HSE06 on r²SCAN geometries gives an O atom (of a hydroxyl; neighbours Ga at 2.08 Å (which has 5 O), Ga at 2.13 Å (5 O), In at 2.20 Å (6 O); H at 1.000 Å; 1.0 Å from the defect) at interstitial H (charge +1; as a hydroxyl; nearest metals In at 2.5 Å, In at 2.5 Å, In at 2.7 Å, Ga at 2.7 Å and Ga at 2.7 Å) in amorphous In-Ga mixed oxide with a molar In-to-Ga ratio of 1:2 (remark: such values missed their lab check; a learned potential made the glass) an electric quadrupole coupling constant C_Q of the O-17 nucleus of -4.84 MHz and an asymmetry η_Q of the quadrupole coupling tensor of 0.54. HSE06 on r²SCAN geometries predicts that an O atom (bonded to 1 In and 2 Zn at 1.84 to 2.05 Å) in a-InGaZnO (In:Ga:Zn = 1:3:6) (melt-quench model no. 8, without defects) (remark: such values missed their lab check; a learned potential made the glass) has an electric quadrupole coupling constant C_Q of the O-17 nucleus of 5.39 MHz. HSE06 on r²SCAN geometries gives an O atom (bonded to 3 In and 1 Ga at 2.02 to 2.58 Å) in a-InGaZnO (In:Ga:Zn = 3:1:1) (melt-quench model no. 8, without defects) (remark: such values missed their lab check; a learned potential made the glass) an electric quadrupole coupling constant C_Q of the O-17 nucleus of 4.26 MHz. LAK on r²SCAN geometries gives an O atom (bonded to 3 In and 1 Zn; to 3 In and 2 Zn without the defect; 2.13 Å from the defect) at interstitial H (charge -1; as a hydroxyl; nearest metals Zn at 2.4 Å, In at 2.5 Å, Zn at 2.6 Å, In at 2.7 Å and Zn at 2.7 Å) in amorphous In-Zn mixed oxide with a molar In-to-Zn ratio of 1:2 (remark: such values missed their lab check; a learned potential made the glass; it may ionize in a larger cell; metals trap two of the electrons, and in HSE06 such forms are almost never as stable as charge +1; the sign means little, as η is near 1) an electric quadrupole coupling constant C_Q of the O-17 nucleus of -1.92 MHz. r2SCAN predicts that an O atom (bonded to 1 In, 1 Ga and 1 Zn; 3.14 Å from the defect) at an O vacancy holding two H (charge +2; as one H on metal and a hydroxyl; the missing O was bonded to 2 In and 1 Ga; nearest metals Ga at 1.8 Å, In at 2.3 Å, In at 2.4 Å, Zn at 3.4 Å and Zn at 3.7 Å) in a-InGaZnO (In:Ga:Zn = 5:1:6) (remark: such values missed their lab check; a learned potential made the glass) has an electric quadrupole coupling constant C_Q of the O-17 nucleus of 4.27 MHz and an asymmetry η_Q of the quadrupole coupling tensor of 0.79. LAK on r²SCAN geometries gives an O atom (bonded to 3 In and 1 Zn; to 3 In without the defect; 2.98 Å from the defect) at an O vacancy (charge +2; the missing O was bonded to 3 In and 1 Zn; nearest metals Zn at 2.1 Å, In at 2.2 Å, In at 2.4 Å, In at 2.6 Å and In at 3.5 Å) in amorphous In-Ga-Zn oxide (In:Ga:Zn = 2:1:3) (remark: such values missed their lab check; a learned potential made the glass; includes a lasting rearrangement of the glass) an electric quadrupole coupling constant C_Q of the O-17 nucleus of 5.99 MHz. r2SCAN gives an O atom (bonded to 2 In and 1 Zn; to 4 In without the defect; 3.06 Å from the defect) at an O vacancy holding two H (charge 0; as two H on metals; the missing O was bonded to 4 In; nearest metals In at 1.7 Å, In at 2.4 Å, In at 2.4 Å, In at 2.8 Å and Zn at 3.7 Å) in amorphous In-Zn mixed oxide with a molar In-to-Zn ratio of 2:1 (remark: such values missed their lab check; a learned potential made the glass; includes a lasting rearrangement of the glass) an electric quadrupole coupling constant C_Q of the O-17 nucleus of 3.39 MHz and an asymmetry η_Q of the quadrupole coupling tensor of 0.55. LAK on r²SCAN geometries predicts that an O atom (bonded to 4 Zn; 3.68 Å from the defect) at an O vacancy (charge +2; the missing O was bonded to 1 Ga and 3 Zn; nearest metals Ga at 1.8 Å, Zn at 2.2 Å, Zn at 2.3 Å, Zn at 2.3 Å and Zn at 3.1 Å) in amorphous Ga-Zn mixed oxide with a molar Ga-to-Zn ratio of 1:2 (remark: such values missed their lab check; a learned potential made the glass) has an electric quadrupole coupling constant C_Q of the O-17 nucleus of -2.19 MHz. r2SCAN gives an O atom (bonded to 2 In; 3.64 Å from the defect) at an O vacancy with one H 2.5 Å away (charge -1; as H on metal; the missing O was bonded to 3 In; the metals nearest to the vacant site are In at 1.6 Å, In at 1.9 Å, In at 2.2 Å, Ga at 3.2 Å and In at 3.5 Å) in amorphous In-Ga mixed oxide with a molar In-to-Ga ratio of 1:1 (remark: such values missed their lab check; a learned potential made the glass; metals trap two of the electrons, and in HSE06 such forms are almost never as stable as charge +1) an electric quadrupole coupling constant C_Q of the O-17 nucleus of 5.50 MHz and an asymmetry η_Q of the quadrupole coupling tensor of 0.75. HSE06 on r²SCAN geometries predicts that an O atom (bonded to 3 Ga; 2.28 Å from the defect) at interstitial H (charge -1; as a hydroxyl; nearest metals Ga at 2.3 Å, Ga at 2.3 Å, Ga at 2.4 Å, Ga at 2.5 Å and Ga at 2.9 Å) in amorphous-phase Ga₂O₃ (remark: such values missed their lab check; a learned potential made the glass; metals trap two of the electrons; includes a lasting rearrangement of the glass) has an electric quadrupole coupling constant C_Q of the O-17 nucleus of 6.53 MHz. HSE06 on r²SCAN geometries predicts that an O atom (bonded to 2 Ga and 1 Zn; 3.73 Å from the defect) at an O vacancy holding two H (charge 0; as two H on metals; the missing O was bonded to 2 Ga and 1 Zn; nearest metals Ga at 1.7 Å, Ga at 1.9 Å, Zn at 2.0 Å, Zn at 3.0 Å and Ga at 3.1 Å) in amorphous Ga-Zn mixed oxide with a molar Ga-to-Zn ratio of 2:1 (remark: such values missed their lab check; a learned potential made the glass) has an electric quadrupole coupling constant C_Q of the O-17 nucleus of 5.45 MHz. HSE06 on r²SCAN geometries gives an O atom (bonded to 2 In and 2 Zn at 1.96 to 2.23 Å) in amorphous In-Zn mixed oxide with a molar In-to-Zn ratio of 1:5 (melt-quench model no. 5, without defects) (remark: such values missed their lab check; a learned potential made the glass) an electric quadrupole coupling constant C_Q of the O-17 nucleus of 4.45 MHz. LAK on r²SCAN geometries gives an O atom (bonded to 2 Ga and 1 Zn; to 1 In, 2 Ga and 1 Zn without the defect; 2.51 Å from the defect) at an O vacancy with one H 2.5 Å away (charge -1; as H on metal; the missing O was bonded to 1 In and 2 Zn; the metals nearest to the vacant site are Zn at 1.2 Å, In at 1.9 Å, Zn at 2.8 Å, Ga at 3.1 Å and Ga at 3.4 Å) in underdense amorphous InGaZnO₄ of density 5.24 g/cm³ (remark: such values missed their lab check; a learned potential made the glass; metals trap two of the electrons, and in HSE06 such forms are almost never as stable as charge +1) an electric quadrupole coupling constant C_Q of the O-17 nucleus of 3.76 MHz. r2SCAN gives an O atom (bonded to 3 In; 3.74 Å from the defect) at interstitial H (charge +1; as a hydroxyl; nearest metals Zn at 2.5 Å, In at 2.8 Å, In at 2.9 Å, In at 3.0 Å and In at 3.0 Å) in a-InGaZnO (In:Ga:Zn = 10:1:1) (remark: such values missed their lab check; a learned potential made the glass; the structure isn't a minimum in HSE06; includes a lasting rearrangement of the glass) an electric quadrupole coupling constant C_Q of the O-17 nucleus of 5.67 MHz and an asymmetry η_Q of the quadrupole coupling tensor of 0.62. HSE06 on r²SCAN geometries predicts that an O atom (bonded to 1 In and 2 Ga; 2.96 Å from the defect) at an O vacancy (charge +2; the missing O was bonded to 1 In and 2 Ga; nearest metals Ga at 1.7 Å, Ga at 2.3 Å, In at 2.5 Å, Ga at 3.0 Å and Ga at 3.2 Å) in amorphous In-Ga oxide (In:Ga = 1:5) (remark: such values missed their lab check; a learned potential made the glass) has an electric quadrupole coupling constant C_Q of the O-17 nucleus of 6.06 MHz. r2SCAN predicts that an O atom (bonded to 1 Ga and 2 Zn; 3.50 Å from the defect) at an O vacancy (charge +2; the missing O was bonded to 2 Ga and 1 Zn; nearest metals Ga at 2.1 Å, Zn at 2.6 Å, Zn at 3.0 Å, Ga at 3.3 Å and Zn at 3.4 Å) in amorphous Ga-Zn mixed oxide with a molar Ga-to-Zn ratio of 1:5 (remark: such values missed their lab check; a learned potential made the glass) has an electric quadrupole coupling constant C_Q of the O-17 nucleus of 5.48 MHz and an asymmetry η_Q of the quadrupole coupling tensor of 0.32. r2SCAN predicts that an O atom (neighbours Ga at 1.83 Å (which has 4 O), Ga at 1.91 Å (5 O), Zn at 1.91 Å (4 O); 1.79 Å from the defect) at an O vacancy (charge +2; the missing O was bonded to 1 In, 1 Ga and 1 Zn; nearest metals Zn at 1.7 Å, Ga at 1.9 Å, In at 2.3 Å, Ga at 3.5 Å and Ga at 3.8 Å) in a-InGaZnO (In:Ga:Zn = 2:3:1) (remark: such values missed their lab check; a learned potential made the glass) has an electric quadrupole coupling constant C_Q of the O-17 nucleus of 5.11 MHz and an asymmetry η_Q of the quadrupole coupling tensor of 0.48. r2SCAN predicts that an O atom (of a hydroxyl; neighbours In at 2.23 Å (which has 6 O), In at 2.38 Å (5 O), In at 2.59 Å (5 O); H at 0.986 Å; 0.99 Å from the defect) at interstitial H (charge -1; as a hydroxyl; nearest metals In at 2.5 Å, In at 2.6 Å, In at 2.8 Å, In at 2.9 Å and In at 3.0 Å) in amorphous In2O3 (remark: such values missed their lab check; a learned potential made the glass; it may ionize in a larger cell; metals trap two of the electrons, and in HSE06 such forms are almost never as stable as charge +1; includes a lasting rearrangement of the glass) has an electric quadrupole coupling constant C_Q of the O-17 nucleus of -5.12 MHz and an asymmetry η_Q of the quadrupole coupling tensor of 0.41. r2SCAN gives an O atom (neighbours In at 2.09 Å (which has 5 O), In at 2.12 Å (5 O), Ga at 2.16 Å (5 O), In at 2.21 Å (5 O); 2.86 Å from the defect) at interstitial H (charge -1; as H on metal; nearest metals In at 2.0 Å, In at 2.0 Å, Ga at 3.0 Å, Ga at 3.2 Å and In at 3.5 Å) in amorphous In-Ga mixed oxide with a molar In-to-Ga ratio of 2:1 (remark: such values missed their lab check; a learned potential made the glass; usually not the lowest form at this charge; includes a lasting rearrangement of the glass) an electric quadrupole coupling constant C_Q of the O-17 nucleus of 1.99 MHz and an asymmetry η_Q of the quadrupole coupling tensor of 0.20. r2SCAN gives an O atom (bonded to 1 In and 3 Zn; 3.75 Å from the defect) at interstitial H (charge +1; as a hydroxyl; nearest metals Zn at 2.5 Å, Zn at 2.6 Å, Zn at 2.6 Å, In at 2.6 Å and In at 2.8 Å) in amorphous In-Zn mixed oxide with a molar In-to-Zn ratio of 1:1 (remark: such values missed their lab check; a learned potential made the glass; the sign means little, as η is near 1) an electric quadrupole coupling constant C_Q of the O-17 nucleus of -1.74 MHz and an asymmetry η_Q of the quadrupole coupling tensor of 0.99. r2SCAN gives an O atom (bonded to 1 Ga and 3 Zn; 3.17 Å from the defect) at an O vacancy (charge 0; the missing O was bonded to 1 Ga and 2 Zn; nearest metals Ga at 1.4 Å, Zn at 1.5 Å, Zn at 1.8 Å, Ga at 3.3 Å and Ga at 3.4 Å) in amorphous Ga-Zn oxide (Ga:Zn = 1:1) (remark: such values missed their lab check; a learned potential made the glass) an electric quadrupole coupling constant C_Q of the O-17 nucleus of -2.27 MHz and an asymmetry η_Q of the quadrupole coupling tensor of 0.50. r2SCAN predicts that an O atom (bonded to 2 Ga and 1 Zn; 2.53 Å from the defect) at an O vacancy (charge 0; the missing O was bonded to 1 In and 2 Ga; nearest metals Ga at 1.5 Å, Ga at 1.8 Å, In at 2.9 Å, In at 2.9 Å and Zn at 3.2 Å) in a-InGaZnO (In:Ga:Zn = 1:2:1) (remark: such values missed their lab check; a learned potential made the glass) has an electric quadrupole coupling constant C_Q of the O-17 nucleus of 5.40 MHz and an asymmetry η_Q of the quadrupole coupling tensor of 0.59. HSE06 on r²SCAN geometries predicts that an O atom (bonded to 2 Ga and 1 Zn; 3.96 Å from the defect) at an O vacancy with one H 2.5 Å away (charge +1; as H on metal; the missing O was bonded to 3 Ga; the metals nearest to the vacant site are Ga at 1.8 Å, Ga at 2.2 Å, Ga at 2.3 Å, Zn at 2.8 Å and Ga at 3.1 Å) in a-InGaZnO (In:Ga:Zn = 1:4:1) (remark: such values missed their lab check; a learned potential made the glass) has an electric quadrupole coupling constant C_Q of the O-17 nucleus of -5.09 MHz. HSE06 on r²SCAN geometries predicts that an O atom (bonded to 1 In, 1 Ga and 2 Zn; 2.97 Å from the defect) at an O vacancy holding two H (charge 0; as two H on metals; the missing O was bonded to 2 In and 1 Zn; nearest metals Zn at 2.0 Å, In at 2.1 Å, Zn at 2.9 Å, In at 3.1 Å and Zn at 3.4 Å) in amorphous In-Ga-Zn oxide (In:Ga:Zn = 2:1:2) (remark: such values missed their lab check; a learned potential made the glass; includes a lasting rearrangement of the glass; the sign means little, as η is near 1) has an electric quadrupole coupling constant C_Q of the O-17 nucleus of 1.80 MHz.